| crystal | symmetry | system | method | remark | B$_0$ [GPa] | experimental value |
|---|---|---|---|---|---|---|
| tetragonal Ba$_2$CeWS$_6$ | P4/mmm | - | PET-OMat-S (machine-learned potential) | - | 61 | - |
| InGaSe3 | P63/mmc | - | SevenNet-0 (machine-learned potential) | - | 54 | - |
| trigonal Ti$_2$HfCN$_2$ | P3m1 | - | PET-OMAD-S (machine-learned potential) | - | 249 | - |
| tetragonal MnFe$_4$ | I4/mmm | - | MEAM (force field) | doubtful: it relaxed to a cell whose proportions differ from the given one's by over 8% | 164 | - |
| rhombohedral Ga$_5$AlSb$_6$ | R3 | - | PET-OMat-S (machine-learned potential) | - | 44 | - |
| trigonal TiMo$_3$CN$_3$ | P3m1 | - | PET-OMAD-S (machine-learned potential) | - | 318 | - |
| monoclinic Cu$_4$BiAs$_3$S$_4$ | Pm | - | SevenNet-l3i5 (machine-learned potential) | - | 55 | - |
| rhombohedral Ti$_3$Mo$_3$Co$_7$ | R3m | - | MACE-MPA-0 (machine-learned potential) | - | 195 | - |
| wurtzite GaSb | - | - | DFT-PBEsol | - | 50 | GaSb (zincblende, F-43m): bulk modulus = 57 GPa |
| monoclinic ordered In$_{0.5}$Ga$_{1.5}$O$_3$ | Cm | - | MACE-MPA-0+D3(BJ) (machine-learned potential) | - | 87 | - |
| orthorhombic Sr$_2$ScMnO$_5$F | Pmmm | - | MACE-MPA-0 (machine-learned potential) | not the ground state | 122 | - |
| tetragonal W$_2$SiC | P4/mmm | using the Ta$_2$SiC cell parameters | PET-OMAD-S (machine-learned potential) | - | 192 | - |
| LiPdSi2 | Cmcm | - | MACE-MPA-0 (machine-learned potential) | doubtful: it relaxed to a cell whose proportions differ from the given one's by over 8% | 78 | - |
| monoclinic ordered Si$_{0.25}$Ge$_{1.75}$Mo | Pm | - | PET-OMAD-S (machine-learned potential) | - | 170 | - |
| orthorhombic Cd$_3$CoS$_4$ | Amm2 | - | PET-OMat-S (machine-learned potential) | - | 57 | - |
| ZnFeC2O6 | R-3 | - | PET-OMat-S (machine-learned potential) | - | 108 | - |
| As5P3O12 | P1 | - | SevenNet-0+D3(BJ) (machine-learned potential) | doubtful: it relaxed to a cell whose proportions differ from the given one's by over 8% | 14 | - |
| monoclinic GaAlSe$_3$ | Cm | - | SevenNet-0+D3(BJ) (machine-learned potential) | - | 57 | - |
| rhombohedral AlScFe$_2$O$_6$ | R3 | - | PET-OMat-S (machine-learned potential) | - | 189 | - |
| tetragonal Cd$_3$STe$_2$ | I$\bar{4}$m2 | - | MACE-MPA-0 (machine-learned potential) | - | 39 | - |
| rock-salt PbSe | Fm$\bar{3}$m | - | DFT-PBEsol | - | 54 | bulk modulus = 48.5 GPa |
| rhombohedral MgB$_2$ZrO$_6$ | R$\bar{3}$ | - | MACE-MPA-0 (machine-learned potential) | - | 131 | - |
| KBa4Bi3O | I4/mcm | on the lattice of KBa4Sb3O | SevenNet-0 (machine-learned potential) | - | 23 | - |
| monoclinic ZrGeSi$_4$N$_8$ | Pm | - | GFN1-xTB (tight binding) | doubtful: the cell is unstable against strain in DFT | 126 | - |
| rhombohedral ordered Sn$_{0.1}$Si$_{0.9}$ | R3m | - | PET-MAD-S 1.6 (machine-learned potential) | - | 80 | - |
| cubic Ag$_3$SbTe$_4$ | Pm$\bar{3}$m | - | DFT-PBEsol | - | 69 | - |
| hexagonal LiCu$_3$In$_2$ | P6$_3$/mmc | - | MACE-MPA-0 (machine-learned potential) | - | 54 | - |
| trigonal Hf$_3$S$_4$Se$_2$ | P3m1 | - | PBE+D3(BJ) | - | 39 | - |
| Na2CoGaO4 | P-3m1 | - | SevenNet-0 (machine-learned potential) | - | 87 | - |
| Cu2AgIn | F-43m | - | vdW-DF-C09 | - | 132 | - |
| tetragonal Ga$_3$NAs$_2$ | I$\bar{4}$m2 | using the Al$_3$NAs$_2$ cell parameters | PET-OMat-S (machine-learned potential) | - | 101 | - |
| monoclinic PdAu$_4$Cu$_3$Sn$_4$ | C2/m | - | DFT (LDA) | - | 126 | - |